With DFT-r2SCAN, we obtain for an O atom (bonded to 2 Ga and 1 Zn; 3.21 Å from the defect) at an O vacancy holding one H (charge -1; as H on metal; the missing O was bonded to 1 In, 1 Ga and 1 Zn; nearest metals Ga at 1.5 Å, Zn at 1.9 Å, In at 2.0 Å, Zn at 3.4 Å and Zn at 3.7 Å) in amorphous indium gallium zinc oxide with an atomic ratio of In:Ga:Zn = 2:1:2 (remark: such values missed their lab check; a learned potential made the glass; it may ionize in a larger cell; metals trap two of the electrons, and in HSE06 such forms are almost never as stable as charge +1; the sign means little, as η is near 1) a C_Q (e²qQ/h) of ¹⁷O of -4.23 MHz and an electric field gradient asymmetry parameter of 0.93. Calculations on the gas-phase formation of Ir(OH)₄F₂ and HF from Ir(OH)₃F₃ and H₂O by protonolysis with transition-state theory with Eckart tunneling on r²SCAN-D4//ωB97X-D3(BJ) (remark: the same calculation in ωB97M-V missed its lab check on rates; strong spin-orbit coupling is left out) yield a log₁₀ of the second-order rate constant (cm³ molecule⁻¹ s⁻¹) in the infinite-pressure limit at 100 °C of -35.6, a log₁₀ of the second-order rate constant (cm³ molecule⁻¹ s⁻¹) in the infinite-pressure limit at 200 °C of -30.8, a log₁₀ of the second-order rate constant (cm³ molecule⁻¹ s⁻¹) in the infinite-pressure limit at 300 °C of -27.7 and a log₁₀ of the second-order rate constant (cm³ molecule⁻¹ s⁻¹) in the infinite-pressure limit at 400 °C of -25.5. Calculations on a C atom (in C8H20N2Si; bonded to 3 C and N; C-C 1.52 to 1.53 Å, C-N 1.52 Å) of reacted SiH2(NHtBu)2 (split into C8H20N2Si (on O and Ru) and 2 × H (on Ru)) on (2×2)-O/Ru(0001) (0.25 ML, hcp hollow) (coverage 0.57 per nm²) with r²SCAN on r²SCAN+rVV10 geometries (remark: other products may be lower) yield a ground-state q_Bader(C) of 0.34 e, a QTAIM charge of C in the presence of the core hole, including the hole's charge of -0.72 e and a core-hole-induced increase in the adsorbate's Bader electron count (overestimates CT) of 0.48. Calculations on the gas-phase ligand exchange Mo(CH2CHCH2)4 + Zn(C2H5)2 → Mo(CH2CHCH2)3(C2H5) + Zn(CH2CHCH2)(C2H5) with r²SCAN-D4 on a saddle from the learned potential OrbMol-v2 (remark: not checked against measurements; DFT didn't confirm this saddle) yield an E_el(TS) − ΣE_el(isolated reactants) for the singlet path of 112.4 kJ mol⁻¹. Calculations on the aqueous conversion of [Ce(C3H6NO3)(H2O)6]²⁺ (capped square antiprismatic, doublet, ligand bound by 1 alcohol OH, 1 amine N and 1 carboxyl O, protonated at coordinated alcohol O) to [Ce(C3H6NO3)(H2O)5]²⁺ (dodecahedral, doublet, ligand bound by 1 alcohol OH, 1 amine N and 1 carboxyl O, protonated at coordinated alcohol O) (balanced by liquid water; ligand, in any protonation state: L-serinate) with r²SCAN-D4/SMD//B3LYP-D4 with no outer waters (remark: not checked against measurements; Ce's f orbital was held fixed, which can move it by several kJ/mol) yield a standard free energy change ΔG° at 25 °C of 7.2 kJ mol⁻¹. Calculations on antipolar orthorhombic (Pbca) HfO₂ doped with 6.25 cat.% Er, charge-compensated by oxygen vacancies on 1.56% of the O sites (clamped to the polar phase's (001) plane at 0% biaxial strain, in its own lowest orientation, one quasi-random Hf30Er2O63 cell) with DFT-r2SCAN (remark: not checked against measurements) yield an energy relative to the polar orthorhombic Pca2_1 film of -12.6 meV per formula unit. With RPBE//rev-vdW-DF2, we obtain for the reaction Al(dmap)(CH3)2* → Al(CH3)2* + dmap* on Ni(111) (dmap: 1-dimethylamino-2-propoxide) (remark: a pose with a barely broken bond is lower; only an estimate, as no saddle converged; further bonds break past the saddle; the reactant is unbound in this method, so this means little) an intrinsic activation energy of the surface step, from the adsorbed reactant of 1.68 eV. Calculations on C_B–Si_B in c-BN (charge +1, spin 1/2, about Cs symmetry, nucleus: N with 2 B at 1.49 Å and 1 Si at 1.63 Å, 2.07 Å from the atom with the most spin) with r²SCAN on HSE06 geometries (remark: this charge is never the stable one; in a test radical the isotropic part was over 25% off the all-electron value) yield an isotropic ¹⁴N hfcc of 69.0 MHz and a dipolar hyperfine coupling T of ¹⁴N (A∥ = A_iso + 2T) of 7.39 MHz.